Computed values

YbGa2Al2(001) (I4/mmm), terminated by half a layer of Al over Ga / r2SCAN / scalar surface stress ½ Tr f (positive if tensile): 0.7 N/m
Ca5Sb2As2(100) (Cmce), terminated by As over 2 Ca / r2SCAN+rVV10 / scalar surface stress ½ Tr f (positive if tensile): 0.3 N/m
CaBe2Ge2-type UCo2P2(001), terminated by half a layer of P over Co / r2SCAN / scalar surface stress ½ Tr f (positive if tensile): 2.7 N/m
tetragonal BaTiO3 (P4mm), (110) surface, ending in half a plane of O over BaTiO / r2SCAN / scalar surface stress ½ Tr f (positive if tensile): -0.4 N/m
Sc4SbS3(10-10) (P6_3/mmc), terminated by Sc2SbS2 over Sc4S2 / r2SCAN / scalar surface stress ½ Tr f (positive if tensile): 0.9 N/m
NpI3(001) (Cmcm), terminated by I over NpI, I and I / r2SCAN+rVV10 / scalar surface stress ½ Tr f (positive if tensile): 0.5 N/m
BaNb2V2O11(0001) (R-3m), terminated by half a layer of Ba over O / r2SCAN / scalar surface stress ½ Tr f (positive if tensile): 0.1 N/m
cubic perovskite SrCrO3(211) (Pm-3m), terminated by half a layer of O over SrCrO / r2SCAN / scalar surface stress ½ Tr f (positive if tensile): -0.3 N/m
CrB-type CaSi(001) (Cmcm), terminated by half a layer of CaSi over CaSi / r2SCAN / scalar surface stress ½ Tr f (positive if tensile): 1.2 N/m
Na2PdF4 (P21/c), (001) surface, ending in F over Na / r2SCAN / scalar surface stress ½ Tr f (positive if tensile): 0.1 N/m
RbFeS2(001) (Immm), terminated by Rb over S / r2SCAN+rVV10 / scalar surface stress ½ Tr f (positive if tensile): 0.3 N/m
Y2AuIn (P4/mmm), (102) surface, ending in Y over AuIn / r2SCAN / scalar surface stress ½ Tr f (positive if tensile): 1.6 N/m
Bi2In2Te5(10-10) (P-3m1), terminated by BiTe2 over In2Te / r2SCAN+rVV10 / scalar surface stress ½ Tr f (positive if tensile): 0.9 N/m
Ti3GaN(130) (Cmcm), terminated by Ga over 3 Ti / r2SCAN / scalar surface stress ½ Tr f (positive if tensile): 2.1 N/m
RhCu2(0001) (P-3m1), terminated by Cu over Rh / r2SCAN / scalar surface stress ½ Tr f (positive if tensile): 1.5 N/m
Au2HfAl(100) (Fm-3m), terminated by half a layer of Au over HfAl / r2SCAN / scalar surface stress ½ Tr f (positive if tensile): 1.3 N/m
Ca3Ag2Zn (P4/mmm), (103) surface, ending in Ca3Ag2Zn over Ca3Ag2Zn / r2SCAN / scalar surface stress ½ Tr f (positive if tensile): 0.2 N/m
Hf2Te(100) (C2/m), terminated by Hf2Te over Te / r2SCAN / scalar surface stress ½ Tr f (positive if tensile): -0.2 N/m
Mg5Te4Se (P3m1), (11-20) surface, ending in Mg5Te4Se over Mg5Te4Se / r2SCAN+rVV10 / scalar surface stress ½ Tr f (positive if tensile): 0.3 N/m
LaZn2Al2(101) (I4/mmm), terminated by Zn over Al / r2SCAN / scalar surface stress ½ Tr f (positive if tensile): 1.1 N/m
Zn4InGaO7(11-20) (P6_3/mmc), terminated by Zn4InGaO7 over Zn4InGaO7 / r2SCAN / scalar surface stress ½ Tr f (positive if tensile): 0.4 N/m
WMo(101) (P4/nmm), terminated by half a layer of Mo over WMo / r2SCAN / scalar surface stress ½ Tr f (positive if tensile): 2.0 N/m
La5V3O7S6 (Pmmn), (001) surface, ending in S over 2 La / r2SCAN / scalar surface stress ½ Tr f (positive if tensile): 0.4 N/m
Zr3AlC2 MAX phase (P63/mmc), (10-10) surface, ending in half a plane of ZrAl over ZrC / r2SCAN / scalar surface stress ½ Tr f (positive if tensile): 0.1 N/m